Calculated properties

[G0W0 with spin-orbit coupling] Th3GeO8 (P4/nbm): calculated band-gap energy = 6.85 eV
[an optimally tuned hybrid with spin-orbit coupling] MgZnSi2P4 (C2): calculated band-gap energy = 2.18 eV
[vdW-DF-cx] Nb2SiTe2 (I4/mmm, no. 139): calculated band-gap energy = 0.00 eV
[r2SCAN+U] V4Nb2O9 (P-3c1, no. 165): calculated band-gap energy = 1.02 eV
[r2SCAN meta-GGA] GaPt2Pd3I2 (I-4m2, no. 119): calculated band-gap energy = 0.00 eV
[r2SCAN meta-GGA] Al2CaSiS6 (P4/ncc, no. 130): calculated band-gap energy = 3.67 eV
[DD-r2SCANH with spin-orbit coupling] InZnCdSbTe2 (Cc, no. 9): calculated band-gap energy = 1.19 eV
[HSE06 hybrid DFT] Al5IrAs4Te2 (P4_2/mmc, no. 131): calculated band-gap energy = 0.51 eV
[HSE06 hybrid DFT] Ga2Se5 (P2_12_12, no. 18): calculated band-gap energy = 1.90 eV
[HSE06 hybrid DFT] ordered Ba0.5Sr0.5F2 (I4_1/amd, no. 141): calculated band-gap energy = 8.76 eV
[HSE06 hybrid DFT] IrSm3O7 (P2_12_12_1, no. 19) (remark: 4f levels left out): calculated band-gap energy = 1.68 eV
[G0W0 with spin-orbit coupling] Zr3GeO8 (I-42m, no. 121): calculated band-gap energy = 6.15 eV
[r2SCAN meta-GGA] zinc-blende AgI: calculated band-gap energy = 1.82 eV [lab value: band gap = 2.8 eV (zincblende)]
[r2SCAN meta-GGA] Rh3AcO6 (C2/m, no. 12): calculated band-gap energy = 1.87 eV
[HSE06 hybrid DFT] Pb2FeRuO6 (I4mm): calculated band-gap energy = 1.60 eV
[r2SCAN meta-GGA] MoON (Pc): calculated band-gap energy = 0.00 eV